{"formula": "interstitial oxygen in amorphous indium gallium oxide (In:Ga = 1:2)", "case": "averaged across sites", "xc": "hybrid DFT (HSE06)", "remark": "a learned potential made the glass; not checked against measurements; it may sooner change its charge at most sites; a lower hop is often missed", "lowest single-hop barrier (charge 0, the O-O bond passes to another pair of O) [eV]": 1.50}